Si(100)-(2×1) with H-Si-Si-H dimers versus OH-terminated amorphous SiO2 (4.1 groups/nm²), initial uptake of RuO4 with no inhibitor, 10 Pa precursor partial pressure
functional: transition-state theory on r²SCAN+rVV10 (no better than guessing on published processes)
remark: this method missed its lab check on sticking probabilities; first steps on ideal surfaces, not a film's selectivity; one patch of a glass that a learned potential made; the limits are for a further step that takes 1 s or no time; the slab has a lower form; this approach missed its lab check on selectivity; uptake on H-terminated Si may be too high
lower limit of the log10 uptake rate ratio (H-terminated Si/SiO2) at 150 °C: 11.3
lower limit of the log10 uptake rate ratio (H-terminated Si/SiO2) at 250 °C: 10.0
lower limit of the log10 uptake rate ratio (H-terminated Si/SiO2) at 350 °C: 9.1
upper-bound log10 relative uptake rate on H-passivated Si with respect to SiO2 at 150 °C: 23.4
upper-bound log10 relative uptake rate on H-passivated Si with respect to SiO2 at 250 °C: 22.0
upper-bound log10 relative uptake rate on H-passivated Si with respect to SiO2 at 350 °C: 21.1

H_i in a melt-quenched a-InGaZnO4 model, dT/dt = -270 K/ps during the quench, model 8 (168 atoms/cell)
functional: r²SCAN + transition-state theory
remark: a learned potential made the glass; the activation energy is too high, to judge by measurements
base-10 logarithm of the defect diffusivity in cm²/s at 100 °C in the +1 charge state: -16.2
base-10 logarithm of the defect diffusivity in cm²/s at 200 °C in the +1 charge state: -13.3
base-10 logarithm of the defect diffusivity in cm²/s at 300 °C in the +1 charge state: -11.4
base-10 logarithm of the defect diffusivity in cm²/s at 400 °C in the +1 charge state: -10.0

pristine rhodium (111) substrate, N atom (in C6H18N3Si; bonded to 2 C and Si, and to Rh of the surface; one of 2 alike) of reacted SiH(NMe2)3 (split into C6H18N3Si (on Rh) and H (on Rh)), areal coverage of 1.01 per square nanometer
functional: RPBE ΔSCF on r²SCAN+rVV10 geometries
remark: its lab check passed, but had no case like this; other products may be lower
Fermi-referenced N 1s XPS binding energy calibrated to a single measured peak: 398.98 eV

ZrO2 in the polar orthorhombic phase (space group Pca2_1, No. 29) with uncompensated V_O on 1.56% of O sites, variable-cell relaxation to zero stress, Zr32O63 supercell
functional: r²SCAN+rVV10
effective coordination of Zr atoms: 6.6
mean bond length at Zr sites: 2.145 Å
effective coordination of O atoms: 3.4
mean bond length at O sites: 2.144 Å

diamond-cubic Ge, sulfur substitutional (SGe)
functional: DD-RSH-CAM
nearest-neighbour S–Ge distance, charge state -2: 2.27 Å
off-centre displacement of the S atom at charge -2: 1.59 Å

unsupported 8-cation-layer ZrO2 (110) slab cleaved from the monoclinic P21/c phase, NH substituted for O on both faces, 3 per face per 39 Å² cell
functional: r²SCAN+rVV10
remark: not checked against measurements
ECoN in cation layer 1 from the surface (mean of both sides): 5.2
ECoN in cation layer 2 from the surface (mean of both sides): 6.6
ECoN in cation layer 3 from the surface (mean of both sides): 6.8
ECoN in cation layer 4 from the surface (mean of both sides): 6.7

hydroxylated monoclinic HfO2(-111) slab carrying 2.3 bridging and 2.3 terminal OH groups per square nanometer, band of the Hf-O stretch of OH bonded to two Hf (mixed with the skeletal bend at Hf bonded to three Br and three O; one mode per cell) at the reacting site after the step O-H* + HfBr4 → O-HfBr3* + HBr, lateral cell size 1.3 nm²
functional: r²SCAN+rVV10
remark: not checked against measurements; the product may have lower forms; less sure, as it couples to atoms that were held
infrared intensity I_⊥ (per cell, field perpendicular to the surface plane): 6.0 km/mol

(2×1)-reconstructed Si(100) carrying one H on every dimer atom, etch step (*Si)2(*SiH)SiH + H2O(g) + H2O(g) → (*Si)(*SiH)SiH(OH) + *SiH + H2O(g) (H2O breaking the Si-Si back bond, with a second H2O as the proton's relay), lateral cell area of 1.18 nm²
functional: ωB97M-V//r²SCAN+rVV10 with a CCSD(T) cluster correction
remark: r2SCAN+rVV10 missed its lab check on barriers
activation energy E_a, referenced to the adsorbed state: 2.02 eV
energy of the transition state relative to the isolated reactants: 1.38 eV
reverse reaction barrier with the products still adsorbed: 1.78 eV
E_a,overall (largest rise from any state to a later one, incl. desorption): 2.02 eV